DFT results

We ran hybrid DFT (HSE06) on the (11-20) face of GaAl₃As₃Bi [R3m] (film thickness 10.3 Å) and found that its ionisation energy is 5.00 eV.